Computed values

a 2-atom Re cluster on β-Si3N4(10-10) with 4.5 NH2 and 4.5 NH per nm² (lowest form found, unreacted with the surface) was studied in PBEsol (remark: the same calculation in r2SCAN+rVV10 missed its lab check; may include a change of the surface itself; the flat form isn't level), where its Eb/n relative to isolated adatoms (positive = attractive) equals 2.87 eV, its energy to remove one atom from the cluster as an isolated adatom equals 5.75 eV, its formation energy per atom with respect to bulk metal equals 5.24 eV and its mean adsorption energy per atom relative to free atoms (positive = exothermic) equals 3.55 eV. Within binary-encounter-Bethe (BEB) theory on G0W0 levels//ωB97X-D3(BJ), gaseous nHexNH2 (name: hexylamine) (remark: not checked against measurements) is found to have an electron-impact total ionization cross section (TICS) at 10 eV of 0.0491 Å², an electron-impact total ionization cross section (TICS) at 12 eV of 0.387 Å², an electron-impact total ionization cross section (TICS) at 15 eV of 2.41 Å², an electron-impact total ionization cross section (TICS) at 20 eV of 6.92 Å², an electron-impact total ionization cross section (TICS) at 30 eV of 13.7 Å² and an electron-impact total ionization cross section (TICS) at 50 eV of 19.2 Å².